First-principles data

With HSEsol, we obtain for tetragonal FePt2Ni (P4/mmm, no. 123) (-2.25% uniaxial strain along [001], other dimensions held) a calculated bandgap energy of 0.00 eV.